Computed values

PBEsol gives gallium arsenate in Cmmm, no. 65 a lowest ω_opt(Γ) (< 0 if imaginary) of 125.7 cm-1.